First-principles data

Task: estimate the CCSD(T)//ωB97X-D3(BJ) result for the Cl-loss channel forming HfClBr⁻ in DEA to gaseous HfCl2Br (remark: not checked against measurements).
Answer: 0 K thermochemical limit for the reaction 3.71 eV

Q: What does r²SCAN+rVV10 give for the band of the wag of NH2 bonded to Al (mixed with the torsion of NH2 bonded to Al; 5 modes per cell) at the reacting site before the step N-H* + MoO2Cl2 → N-MoO2Cl* + HCl on AlN(10-10), with one NH2 on each top Al and one H on each top N (0.9 nm² cell) (remark: less sure, as it couples to atoms that were held)?
A: The share of the assigned vibration in the band is 65 %.

Task: estimate the CCSD(T)//PBE0-D3(BJ) result for the gas-phase reaction Si(NMe2)3(NiPr2) → Si(NHiPr)(NMe2)3 + propene (remark: not checked against measurements).
Answer: one-step enthalpic barrier at 298 K 291.2 kJ/mol

Q: What does B2GP-PLYP-D3(BJ)//ωB97X-D3(BJ) give for the gas-phase dissociative electron attachment e⁻ + SiH3CH2SiH2Me → CH3SiH2CH2SiH2⁻ + H (parent molecule: 1,3-disilabutane) (remark: not checked against measurements)?
A: The 0 K thermochemical limit for the reaction is 2.54 eV.

Q: What does LAK on r²SCAN geometries give for an O atom (bonded to 1 In and 3 Zn; 2.74 Å from the defect) at an O vacancy holding two H (charge +2; as one H on metal and a hydroxyl; the missing O was bonded to 2 In and 2 Zn; nearest metals Zn at 1.9 Å, In at 2.0 Å, In at 2.3 Å, Zn at 3.0 Å and Zn at 3.5 Å) in amorphous In-Zn oxide (In:Zn = 1:2) (remark: such values missed their lab check; a learned potential made the glass)?
A: The ¹⁷O quadrupole coupling constant (C_Q) is -2.31 MHz.

Q: What does B2GP-PLYP-D3(BJ)//ωB97X-D3(BJ) give for the reaction CrO2(g) + e⁻ → CrO⁺(g) + O⁻(g) + e⁻ (remark: not checked against measurements; spin-contaminated)?
A: The 0 K thermochemical limit for the reaction is 12.90 eV.

Q: What does r²SCAN+rVV10 give for (La_Zr, V_O) defect pair at the 180° domain wall parallel to (010) in the polar orthorhombic Pca2₁ phase of ZrO2 (with the tetragonal pattern reversed and the polar layers in register, which is locally Pbca, charge +1, defect at (0, 0, 0) and (0.25, -0.25, 0.25) of the non-polar parent's cell, 3-fold O site, one defect per 54 Å² of wall) (remark: not checked against measurements; the defect's form is only metastable; uncorrected for its images' field, which can attract the wall)?
A: The defect–domain-wall binding energy (positive = attractive) is 0.072 eV and the abs(E_domain 1 − E_domain 2) of the defect is 0.001 eV.

Q: What does rev-vdW-DF2 give for Pd2N (Pnnm) (remark: not checked against measurements; counts from a falsely ferromagnetic state of an element; has imaginary modes)?
A: The harmonic formation enthalpy at 298 K relative to solid Pd and gaseous N2 at 1 bar is 0.568 eV per atom.

Task: estimate the ωB97M-V//ωB97X-D3(BJ) result for the gas-phase dissociative ionization e⁻ + SiF3(OEt) → SiF2(OEt) + F⁺ + 2 e⁻ (remark: not checked against measurements).
Answer: 0 K thermochemical limit for the reaction 24.49 eV

Q: What does r²SCAN+rVV10 give for a c-HfO2 (110) slab in vacuum (Fm-3m, 7 cation layers) (bare, held to its symmetry) (remark: not checked against measurements; keeps its phase only while its symmetry is held)?
A: The surface energy (mean of both faces) is 1.93 J m⁻², the energy measured from that of the bulk P21/c monoclinic structure is 821.4 meV per cation, the excess energy over the most stable geometry identified for the same slab is 75 meV per cation and the absolute vacuum-level difference between the two surfaces is 0.00 eV.

Task: estimate the ωB97M-V//r²SCAN+rVV10 with a CCSD(T) cluster correction result for the reaction H* + H* → H2(g) (recombinative desorption; both atoms leave one Si atom) with both atoms from the first of two neighbouring top atoms that aren't dimerised (SiH-H and SiH-H) on H-terminated Si(001)-(2×1) under −3.0% in-plane strain (2.22 nm² cell) (remark: not checked against measurements).
Answer: ΔE_rxn (separated products) 1.81 eV, E_rxn, adsorbed final state, no desorption 1.75 eV and desorption energy E_des (gaseous product) 0.06 eV

Task: estimate the ωB97M-V//r²SCAN+rVV10 result for hexafluorobutadiene adsorbed on α-cristobalite SiO2(101) with 4.9 single silanols per nm² (coverage 0.61 per nm², intact) (remark: the same calculation in r2SCAN+rVV10 missed its lab check).
Answer: adsorption energy, negative when adsorption is favourable -0.55 eV